DFT results

We ran r2SCAN meta-GGA on Ta5FeRu6 (space group Immm, no. 71) and found that its single-crystal elastic constant C44 is 102 GPa, its single-crystal elastic constant C55 is 135 GPa and its single-crystal elastic constant C66 is 88.8 GPa. We ran r2SCAN meta-GGA on AgIrSbO6 (space group P-31c, no. 163) and found that its single-crystal elastic constant C11 is 235 GPa, its single-crystal elastic constant C12 is 129 GPa, its single-crystal elastic constant C13 is 45.0 GPa, its single-crystal elastic constant C33 is 70.9 GPa, its single-crystal elastic constant C44 is 13.5 GPa and its single-crystal elastic constant C15 is -5.4 GPa. When LiRuSn4 (space group I4/mcm, no. 140) is calculated with r2SCAN meta-GGA, the single-crystal elastic constant C11 is 163 GPa, the single-crystal elastic constant C12 is 33.5 GPa, the single-crystal elastic constant C13 is 40.4 GPa, the single-crystal elastic constant C33 is 151 GPa, the single-crystal elastic constant C44 is 42.3 GPa and the single-crystal elastic constant C66 is 66.6 GPa. When ScAuZn11 (space group C2/m, no. 12) is calculated with r2SCAN meta-GGA, the single-crystal elastic constant C44 is 68.7 GPa, the single-crystal elastic constant C55 is 54.4 GPa, the single-crystal elastic constant C66 is 49.6 GPa, the single-crystal elastic constant C15 is 2.2 GPa, the single-crystal elastic constant C25 is 3.2 GPa and the single-crystal elastic constant C35 is 1.2 GPa. We ran r2SCAN meta-GGA on Heusler LiAg2In and found that its single-crystal elastic constant C11 is 77.6 GPa, its single-crystal elastic constant C12 is 66.5 GPa and its single-crystal elastic constant C44 is 41.0 GPa. We ran r²SCAN+U on La8CuMn7O24 (space group Pm-3m, no. 221) and found that its single-crystal elastic constant C11 is 315 GPa, its single-crystal elastic constant C12 is 126 GPa and its single-crystal elastic constant C44 is 92.8 GPa. We ran r2SCAN meta-GGA on HfH2S (space group R3m, no. 160) and found that its single-crystal elastic constant C11 is 269 GPa, its single-crystal elastic constant C12 is 79.9 GPa, its single-crystal elastic constant C13 is 45.3 GPa, its single-crystal elastic constant C33 is 275 GPa, its single-crystal elastic constant C44 is 68.1 GPa and its single-crystal elastic constant C14 is 13.2 GPa. We ran r2SCAN meta-GGA on V4SnC2Se (space group P-6m2, no. 187) and found that its single-crystal elastic constant C11 is 272 GPa, its single-crystal elastic constant C12 is 94.4 GPa, its single-crystal elastic constant C13 is 95.8 GPa, its single-crystal elastic constant C33 is 272 GPa and its single-crystal elastic constant C44 is 81.3 GPa. When Cu3SbS3 (space group P212121, no. 19) is calculated with r2SCAN meta-GGA, the single-crystal elastic constant C44 is 25.0 GPa, the single-crystal elastic constant C55 is 26.7 GPa and the single-crystal elastic constant C66 is 14.2 GPa. We ran r²SCAN+rVV10 on C32H28MnO10 (space group P-1, no. 2) and found that its single-crystal elastic constant C44 is 29.1 GPa, its single-crystal elastic constant C55 is 11.6 GPa, its single-crystal elastic constant C66 is 14.0 GPa, its single-crystal elastic constant C14 is -8.2 GPa, its single-crystal elastic constant C15 is 3.9 GPa and its single-crystal elastic constant C16 is -6.5 GPa. We ran r2SCAN meta-GGA on Ga2SeO6 (space group P42/mnm, no. 136) and found that its single-crystal elastic constant C11 is 278 GPa, its single-crystal elastic constant C12 is 174 GPa, its single-crystal elastic constant C13 is 148 GPa, its single-crystal elastic constant C33 is 490 GPa, its single-crystal elastic constant C44 is 117 GPa and its single-crystal elastic constant C66 is 198 GPa. When Ni2ZnGa (space group Fm-3m, no. 225) is calculated with r2SCAN meta-GGA, the single-crystal elastic constant C11 is 183 GPa, the single-crystal elastic constant C12 is 171 GPa and the single-crystal elastic constant C44 is 114 GPa. When TiCoIrGe (space group I-4m2, no. 119) is calculated with r2SCAN meta-GGA, the single-crystal elastic constant C11 is 298 GPa, the single-crystal elastic constant C12 is 226 GPa, the single-crystal elastic constant C13 is 170 GPa, the single-crystal elastic constant C33 is 368 GPa, the single-crystal elastic constant C44 is 79.3 GPa and the single-crystal elastic constant C66 is 175 GPa. When La3PS2 (space group Immm, no. 71) is calculated with r²SCAN+rVV10, the single-crystal elastic constant C44 is 29.8 GPa, the single-crystal elastic constant C55 is 86.3 GPa and the single-crystal elastic constant C66 is 30.7 GPa. When C10H20N2O6 (space group P21/c, no. 14) is calculated with r²SCAN+rVV10, the single-crystal elastic constant C44 is 3.9 GPa, the single-crystal elastic constant C55 is 6.6 GPa, the single-crystal elastic constant C66 is 11.8 GPa, the single-crystal elastic constant C15 is -1.2 GPa, the single-crystal elastic constant C25 is -5.3 GPa and the single-crystal elastic constant C35 is 7.2 GPa. We ran r2SCAN meta-GGA on K2Mo3O10 (space group C2/c, no. 15) and found that its single-crystal elastic constant C44 is 9.3 GPa, its single-crystal elastic constant C55 is 23.0 GPa, its single-crystal elastic constant C66 is 7.3 GPa, its single-crystal elastic constant C15 is -4.0 GPa, its single-crystal elastic constant C25 is -2.7 GPa and its single-crystal elastic constant C35 is -5.5 GPa. When Ni2V2O7 (space group P21/c, no. 14) is calculated with r²SCAN+U, the single-crystal elastic constant C46 is 0.5 GPa. When La3Al2Ge4 (space group C2/m, no. 12) is calculated with r2SCAN meta-GGA, the single-crystal elastic constant C46 is 21.5 GPa. When C11H11BF2O3S (space group P-1, no. 2) is calculated with r²SCAN+rVV10, the single-crystal elastic constant C44 is 5.3 GPa, the single-crystal elastic constant C55 is 8.9 GPa, the single-crystal elastic constant C66 is 4.0 GPa, the single-crystal elastic constant C14 is 0.2 GPa, the single-crystal elastic constant C15 is 4.9 GPa and the single-crystal elastic constant C16 is 0.2 GPa. When PdAg6 (space group R-3m, no. 166) is calculated with r2SCAN meta-GGA (remark: elastically unstable), the single-crystal elastic constant C11 is 177 GPa, the single-crystal elastic constant C12 is 89.3 GPa, the single-crystal elastic constant C13 is 67.0 GPa, the single-crystal elastic constant C33 is 198 GPa, the single-crystal elastic constant C44 is 20.0 GPa and the single-crystal elastic constant C14 is 32.2 GPa. We ran r2SCAN meta-GGA on VRuIrZn (space group F-43m, no. 216) and found that its single-crystal elastic constant C11 is 405 GPa, its single-crystal elastic constant C12 is 195 GPa and its single-crystal elastic constant C44 is 138 GPa. When Mn3Al2B2 (space group Cmmm, no. 65) is calculated with r2SCAN meta-GGA, the single-crystal elastic constant C44 is 138 GPa, the single-crystal elastic constant C55 is 139 GPa and the single-crystal elastic constant C66 is 138 GPa. We ran r²SCAN+U on MnFe3Sb2(PO4)6 (space group P1) and found that its single-crystal elastic constant C44 is 31.5 GPa, its single-crystal elastic constant C55 is 34.8 GPa, its single-crystal elastic constant C66 is 43.5 GPa, its single-crystal elastic constant C14 is -5.7 GPa, its single-crystal elastic constant C15 is 5.0 GPa and its single-crystal elastic constant C16 is 8.4 GPa. When Ca2RhIrO6 (space group C2/m, no. 12) is calculated with r2SCAN meta-GGA, the single-crystal elastic constant C11 is 232 GPa, the single-crystal elastic constant C12 is 104 GPa, the single-crystal elastic constant C13 is 130 GPa, the single-crystal elastic constant C22 is 396 GPa, the single-crystal elastic constant C23 is 77.3 GPa and the single-crystal elastic constant C33 is 353 GPa. We ran r²SCAN+U+rVV10 on FrVBr3 (space group P63/mmc, no. 194) and found that its single-crystal elastic constant C11 is 34.6 GPa, its single-crystal elastic constant C12 is 11.9 GPa, its single-crystal elastic constant C13 is 8.5 GPa, its single-crystal elastic constant C33 is 47.2 GPa and its single-crystal elastic constant C44 is 7.3 GPa. We ran r²SCAN+rVV10 on Ga4Sb3As (space group P-43m) and found that its single-crystal elastic constant C11 is 94.3 GPa, its single-crystal elastic constant C12 is 41.9 GPa and its single-crystal elastic constant C44 is 46.8 GPa. We ran r2SCAN meta-GGA on Y2Co2Sn (space group Cmmm) and found that its single-crystal elastic constant C11 is 124 GPa, its single-crystal elastic constant C12 is 54.4 GPa, its single-crystal elastic constant C13 is 70.1 GPa, its single-crystal elastic constant C22 is 136 GPa, its single-crystal elastic constant C23 is 51.5 GPa and its single-crystal elastic constant C33 is 119 GPa. We ran r2SCAN meta-GGA on CaAuInGa (space group C2/m) and found that its single-crystal elastic constant C11 is 121 GPa, its single-crystal elastic constant C12 is 44.5 GPa, its single-crystal elastic constant C13 is 36.3 GPa, its single-crystal elastic constant C22 is 127 GPa, its single-crystal elastic constant C23 is 52.5 GPa and its single-crystal elastic constant C33 is 105 GPa. We ran r²SCAN+rVV10 on Y6BiSb2Te3 (space group C2/m) and found that its single-crystal elastic constant C46 is -10.5 GPa. We ran r2SCAN meta-GGA on GaZr4N2S (space group P-6m2, no. 187) and found that its single-crystal elastic constant C11 is 264 GPa, its single-crystal elastic constant C12 is 116 GPa, its single-crystal elastic constant C13 is 113 GPa, its single-crystal elastic constant C33 is 280 GPa and its single-crystal elastic constant C44 is 120 GPa. We ran r2SCAN meta-GGA on MgS (space group R3m, no. 160) and found that its single-crystal elastic constant C11 is 90.9 GPa, its single-crystal elastic constant C12 is 49.6 GPa, its single-crystal elastic constant C13 is 41.4 GPa, its single-crystal elastic constant C33 is 92.0 GPa, its single-crystal elastic constant C44 is 19.5 GPa and its single-crystal elastic constant C14 is -2.6 GPa. When BaAg2SnSe3S (space group P1) is calculated with r²SCAN+rVV10, the single-crystal elastic constant C44 is 15.3 GPa, the single-crystal elastic constant C55 is 15.6 GPa, the single-crystal elastic constant C66 is 17.2 GPa, the single-crystal elastic constant C14 is 3.8 GPa, the single-crystal elastic constant C15 is -5.9 GPa and the single-crystal elastic constant C16 is -7.4 GPa.